Simulation summary

Na₃LiSn₂O₆ (C2/m)
functional: DFT-r2SCAN
effective hole mass parallel to a: 3.4 m0
hole effective mass along b: 3.8 m0
effective hole mass along the ab-plane normal: 22 m0

Li₂CeNpS₄ (P2/m)
functional: DFT-r2SCAN
hole effective mass along b: 19 m0

CsAuC₂ (P4/mmm)
functional: DFT-r2SCAN
ab-plane hole mass: 3.0 m0
c-axis hole effective mass: 0.27 m0

K₂NiTiS₄ (C2/c)
functional: r2SCAN+rVV10
hole effective mass at 7 degrees from the direction perpendicular to the bc plane: 4.9 m0
hole effective mass m_h* at 7° from [001]: 12 m0